beta-SeO2 [Pmc21], -0.8% biaxial strain in the (001) plane by r2SCAN+D3(BJ) → maximum distance from O to its first-shell neighbors 1.804 Å
AlBiO3 [C2/m], -1% biaxial strain in the (001) plane by HSE06 → maximum distance from O to its first-shell neighbors 2.070 Å, out-of-plane strain normal to (001) 0.961 %
monoclinic ZnTeO4 [P2/c], ε_biax = +3.6% in the (010) plane by HSE06 → maximum distance from O to its first-shell neighbors 2.267 Å, out-of-plane strain normal to (010) -3.011 %
MgCd2Zn4O7 [Cm], -0.5% biaxial strain in the (001) plane by HSE06 → maximum distance from O to its first-shell neighbors 2.348 Å, out-of-plane strain normal to (001) 0.542 %